Task: estimate the r2SCAN result for the fcc Cu(111) / W-terminated W5Si3-type W5Si3(110) junction (layers bottom-up, 12:2 surface cells, max. strain 1.8%, close-packed directions parallel) (remark: this method missed its lab check; an idealized interface; a lower structure may exist).
Answer: interfacial work of adhesion, W5Si3 overlayer on Cu 3.58 J/m2